First-principles data

HSE06 predicts that Ag4AlGa3Se8 [P1] has an average nearest-neighbor distance around Ga (CN = 4) of 2.425 Å.
r2SCAN predicts that orthorhombic In₂GaAlPAs₃ [Fmm2, No. 42] has an average nearest-neighbor distance around Ga (CN = 4) of 2.446 Å.